orthorhombic KHg<sub>2</sub>AlS<sub>4</sub> in I222, No. 23 was studied in HSEsol+SOC, where its theoretical smallest direct gap equals 2.943 eV and its hole mass (harmonic mean over directions) equals 1.430 m_e.
Within HSE06 hybrid DFT, the (100) surface of monoclinic Mg<sub>2</sub>Pd<sub>2</sub>In<sub>3</sub> in C2/m, No. 12 (film 4.6 angstroms in thickness) is found to have a work function of 3.84 eV.
The (010) surface of FrNa2Bi in Pmmn (7.6 Å film) was studied in HSE06 hybrid DFT (remark: doubtful: this k-mesh is coarse for a metal), where its electron affinity equals 2.36 eV.
tetragonal ZnSn<sub>3</sub>Te<sub>4</sub> in P4/mmm, No. 123 was studied in DFT (PBEsol), where its theoretical band gap equals 0.00 eV.
Within HSE06 hybrid DFT, the (100) surface of tetragonal KNaGdTaO<sub>5</sub> in P4/nmm, No. 129 (film 5.6 angstroms in thickness) is found to have an electron affinity of 1.81 eV.
Cu replacing Ni (site 2 of 3) in monoclinic PtNi<sub>3</sub>Ge<sub>4</sub> in Pm, No. 6 (Cu doping level: 8.33%) was studied in r2SCAN meta-GGA, where its density of states within about 0.4 eV of the Fermi level equals 0.327 states/eV per atom.
Within r2SCAN meta-GGA, N replacing C (next to 3 Ta and 3 Ti) in trigonal Ti<sub>2</sub>TaAlC<sub>2</sub> in P-3m1, No. 164 (site fraction 1/16) is found to have a density of states within about 0.4 eV of the Fermi level of 0.324 states/eV per atom.
Within r2SCAN+SOC, the (100) surface of Zr2PtSi2Ge in Pmn21 (6.0 Å film) is found to have a density of states within about 0.2 eV of the Fermi level of 0.526 states/eV per atom.
Within DFT (PBEsol), SrRuIrSi2 in I-4m2 is found to have a bulk modulus of 111 GPa.
Lu replacing Pb in beta-plumbic oxide in P4<sub>2</sub>/mnm, No. 136 (Lu doping level: 25%) was studied in r2SCAN meta-GGA, where its lattice constant a equals 4.986 Å, its lattice constant c equals 3.419 Å, its mean distance from the doped site to its 6 nearest neighbours equals 2.189 Å and its change in volume per atom equals 0.447 %.
A neutral vanadium monovacancy (site 1 of 5) in orthorhombic V<sub>12</sub>Al<sub>3</sub>Sn in Pmmm, No. 47 (supercell of 32 atoms) was studied in DFT (PBEsol), where its density of states within about 0.4 eV of the Fermi level equals 1.250 states/eV per atom.
monoclinic RbAgHgSe<sub>2</sub> in C2/m, No. 12 was studied in r2SCAN meta-GGA, where its lattice constant a equals 14.06 Å, its lattice constant b equals 4.424 Å and its lattice constant c equals 10.06 Å.
Within MACE-MPA-0 (machine-learned potential), P replacing Te (site 6 of 7) in trigonal Zr<sub>3</sub>TiSeTe<sub>7</sub> in P3m1, No. 156 (site fraction 1/21) (remark: doubtful: it includes the strain energy of another functional's geometry) is found to have a substitution energy of 0.68 eV.
The (001) surface of triclinic SbAlTe<sub>3</sub> in P-1, No. 2 (film 21.5 angstroms in thickness) was studied in DFT (PBEsol), where its surface energy equals 0.16 J/m².
The (110) surface of tetragonal V<sub>5</sub>RhPt<sub>4</sub> in P4/mmm, No. 123 (film 7.6 angstroms in thickness) was studied in HSE06 hybrid DFT, where its density of states within about 0.2 eV of the Fermi level equals 0.846 states/eV per atom.
A (010) film of Li2TlCl3 (about 8 Å thick (on the ordered crystal's own axes), with Rb for the outermost Tl) was studied in TASK (remark: doubtful), where its theoretical band gap equals 6.24 eV.
Nb8RuIr3Co12 in R-3m was studied in SevenNet-l3i5 (machine-learned potential), where its bulk modulus equals 247 GPa.
Within HSE06 hybrid DFT, Ga replacing Al (site 3 of 4) in trigonal NbMoCoAl<sub>9</sub> in P312, No. 149 (site fraction 1/27) is found to have a density of states within about 0.4 eV of the Fermi level of 0.394 states/eV per atom.
monoclinic Y<sub>2</sub>Ag<sub>2</sub>Ga<sub>3</sub> in C2/m, No. 12 was studied in r2SCAN+D3(BJ)-ATM+SOC, where its energy of formation equals -0.50 eV per atom.
Within HSE06 hybrid DFT, Sc4InGaN2 in P-6m2 is found to have a density of states within about 0.4 eV of the Fermi level of 0.405 states/eV per atom.
Au substituting for Pd (next to 8 Fe and 4 Pd) in Mn3Fe2Pd2Ni3 in P4mm (25% Au) was studied in AM05, where its density of states within about 0.4 eV of the Fermi level equals 0.863 states/eV per atom, its spin polarisation near the Fermi level equals -42.05 %, its net spin moment of the cell equals 38.39 μB and its largest spin moment on one atom equals 3.529 μB.
Within r2SCAN meta-GGA, As replacing Sn (6-fold site) in monoclinic Ni<sub>3</sub>Sn<sub>2</sub> in C2/m, No. 12 (site fraction 1/12) is found to have a substitution energy of 0.17 eV.
Within TM, Cl replacing O (next to 2 Ir) in pyrochlore iridate Y<sub>2</sub>Ir<sub>2</sub>O<sub>7</sub> (site fraction 1/28) is found to have a density of states within about 0.4 eV of the Fermi level of 0.424 states/eV per atom.
C substituting for O in La2O in P4/mmm (1 in 8) was studied in HSE06 hybrid DFT, where its substitution energy equals 5.48 eV.
Within r2SCAN meta-GGA, monoclinic MgZnW<sub>2</sub>O<sub>8</sub> in P2, No. 3 (remark: doubtful) is found to have a hole mass (harmonic mean over directions) of 2.291 m_e.
Within r2SCAN meta-GGA, monoclinic ordered Hf<sub>0.5</sub>Zr<sub>0.5</sub>Ga in C2, No. 5 is found to have a density of states within about 0.4 eV of the Fermi level of 0.527 states/eV per atom.
Within r2SCAN meta-GGA, a thin (11-20)-oriented layer of RuAgCu<sub>2</sub> (ca. 8 Å thick, outermost silver exchanged for magnesium) is found to have a net moment of 0.18 μB per atom.
orthorhombic Mn<sub>3</sub>FePdNi<sub>5</sub> in Pmm2, No. 25 was studied in r2SCAN meta-GGA (remark: doubtful: it relaxed to a cell whose proportions differ from the given one's by over 8%), where its energy of formation equals -0.16 eV per atom.
Within DFT-LDA, the (100) surface of monoclinic In<sub>2</sub>GaTe<sub>3</sub> in C2/m, No. 12 (film 6.4 angstroms in thickness) (remark: doubtful: it includes the strain energy of another functional's geometry) is found to have a surface energy of 0.56 J/m².
Within vdW-DF3-opt1, rhombohedral Y<sub>2</sub>InP in R-3m, No. 166 is found to have a density of states within about 0.4 eV of the Fermi level of 0.518 states/eV per atom.
The (010) surface of ScIn2GaN4 in C2/m (4.8 Å film) was studied in AM05 (remark: doubtful), where its work function equals 4.06 eV.
HgMg2SeSTe in Cm was studied in r2SCAN meta-GGA, where its mean electron mass equals 0.13 electron masses.